Calculated properties

Q: What does DD-PBE0 on HSE06 geometries give for an Ir-on-Al substitution (IrAl) in wurtzite AlN [P6_3mc] (charge -1, spin 3/2, about C3v symmetry, nucleus: Al with 4 N at 1.84 to 1.91 Å, 3.01 Å from the atom with the most spin, mean of 3 alike)?
A: The quadrupole coupling constant CQ(²⁷Al) is -4.61 MHz and the atomic spin population (Voronoi partitioning) is 0.013 electrons.